{"compound": "Zr₆CoAlGa", "space_group": "P6̄", "method": "DFT (PBEsol)", "DOS near E_F (about ±0.4 eV) [states/eV per atom]": 1.036, "energy relative to the composition-weighted average of Zr₆CoAl₂ and Zr₆CoGa₂ in their P6̄2m forms [meV/atom]": -0.031}